DFT results

wurtzite AlN with 33.3% Sc on the cation sublattice, stress-free, one quasi-random Al32Sc16N48 cell by r²SCAN+rVV10 -> mean Bader charge of Al 2.49 e, mean Bader charge of Sc 1.88 e, mean Bader charge of N -2.29 e
single Cl adatom on the adsorbate-free Ti-terminated TiN(111) face by transition-state theory on rev-vdW-DF2 (remark: the same calculation in r2SCAN+rVV10 missed its lab check on barriers; the program warned about an electronic state) -> rate per path of hopping in the easiest direction (25 °C) 1.8e+08 s⁻¹, rate per path of hopping in the easiest direction (100 °C) 1.3e+09 s⁻¹, rate per path of hopping in the easiest direction (250 °C) 1.2e+10 s⁻¹, rate per path of hopping in the easiest direction (400 °C) 4.3e+10 s⁻¹
Mg-doped monoclinic Hf0.5Zr0.5O2 (P21/c) with Mg on 3.12% of cation sites and charge-compensating vacancies on 1.56% of O sites, clamped to the polar phase's (111) plane at +3% biaxial strain, in its own lowest orientation, one quasi-random Zr16Hf15MgO63 cell by DFT-PBEsol (remark: not checked against measurements) -> energy relative to the polar Pca21 film -53.2 meV per formula unit
Cu2MgY2 in P4/mbm, r2SCAN structure by DFT-r2SCAN -> product ρλ of resistivity and mean free path (constant mean free path, along a) 12.1 ×10⁻¹⁶ Ω m², product ρλ of resistivity and mean free path (constant mean free path, along c) 11.2 ×10⁻¹⁶ Ω m², product ρλ of resistivity and mean free path (constant mean free path, from the conductivity's mean over directions) 11.8 ×10⁻¹⁶ Ω m²
additional Cl atom in a-Ti35Si22N43, in one cell, at the most stable site, with nearby atoms Ti 2.47, Ti 2.51, N 2.54, Ti 2.57, Ti 2.65, N 2.78, Ti 3.04 Å away by DFT-r2SCAN (remark: a most stable site has a host atom moved to another place, and a lower one may have been missed; a learned potential made the glass) -> vibrational frequency of Cl in the fixed host (lowest of three modes) 213 cm⁻¹, vibrational frequency of Cl in the fixed host (middle of three modes) 239 cm⁻¹, vibrational frequency of Cl in the fixed host (highest of three modes) 318 cm⁻¹
Si DB with Si_2O backbonding near the interface of Hf0.5Zr0.5O2/SiO2/Si(001), 0.6 Å into the Si from interface 1, the upper (001) face of Si against SiO2 by DFT-r2SCAN (remark: one site in one model; shallow levels aren't counted) -> stable charge with the Fermi level at the VBM of Si 1 e, stable charge with the Fermi level at the CBM of Si 0.00 e
AlCTi2 MAX phase in P63/mmc by RPBE (remark: not checked against measurements) -> product ρλ of resistivity and mean free path (constant mean free path, along a) 12.8 ×10⁻¹⁶ Ω m², product ρλ of resistivity and mean free path (constant mean free path, along c) 56.3 ×10⁻¹⁶ Ω m², product ρλ of resistivity and mean free path (constant mean free path, averaged over directions) 17.2 ×10⁻¹⁶ Ω m²
NNb in P-6m2, Co impurity, rich limits set by the pure elements or spontaneous vacancies, ignoring other compounds by PBEsol on r²SCAN geometries (remark: not checked against measurements) -> equilibrium activation energy of diffusion as an interstitial, from its most stable site (Nb-rich) 5.94 eV, equilibrium activation energy of diffusion as an interstitial, from its most stable site (N-rich) 8.60 eV